## YbNi₂Si₂ (I4/mmm), neutral v_Si, supercell size: 25 atoms, reference: pure elements
BEEF-vdW results
remark: doubtful: it includes the strain energy of another functional's geometry
formation enthalpy: 2.32 eV

## GaAlTeSe (P3m1), neutral Se vacancy (site 1 of 4), 48-atom cell, from the pure elements
HSE06+D3(BJ) results
remark: doubtful: it includes the strain energy of another functional's geometry
formation enthalpy: 3.71 eV

## Li4Ca3Si2N6 (C2/m), neutral Li vacancy, 30-atom cell, from the pure elements
r²SCAN results
formation enthalpy: 2.55 eV

## ZrMnGa₅ (P4/mmm), neutral v_Ga (12-fold site), supercell size: 28 atoms, reference: pure elements
BEEF-vdW results
remark: doubtful: it includes the strain energy of another functional's geometry
formation enthalpy: 0.61 eV

## RhCo3Sb12 (R-3), neutral Co-on-Sb antisite (next to 2 Co), 32-atom cell, from the pure elements
r²SCAN+rVV10 results
remark: doubtful: it includes the strain energy of another functional's geometry
formation enthalpy: 3.13 eV

## BaSrGeO₄ (P2₁/m), neutral v_O (site 3 of 3), supercell size: 28 atoms, reference: pure elements
r²SCAN results
formation enthalpy: 4.25 eV

## HfTi₅C₃ (C2/m), neutral v_C (site 1 of 4), supercell size: 36 atoms, reference: pure elements
HSE06 results
remark: doubtful: it includes the strain energy of another functional's geometry
formation enthalpy: 2.47 eV

## LiOH (P4/nmm), neutral v_H, supercell size: 24 atoms, reference: pure elements
rVV10 results
formation enthalpy: 2.98 eV